Calculated properties

formula  space group  system  theory  result
TaO2  -  2D slab  LDA  density of states within about 0.2 eV of the Fermi level 0.839 states/eV per atom
tetragonal Pb2BiTaO6  P4/mmm  -  LDA  density of states within about 0.2 eV of the Fermi level 0.176 states/eV per atom
orthorhombic TaW  Cmmm  ε = +3% along [010], all other strain components zero  PW91  density of states within about 0.2 eV of the Fermi level 0.761 states/eV per atom; mean Fermi velocity 6.324 10⁵ m/s
RuCuAl2  Cmme  -2.4% uniaxial strain along [100]  PBEsol  density of states within about 0.2 eV of the Fermi level 0.435 states/eV per atom; energy relative to the unstrained cell 7.957 meV/atom; uniaxial stress, positive in tension -8.466 GPa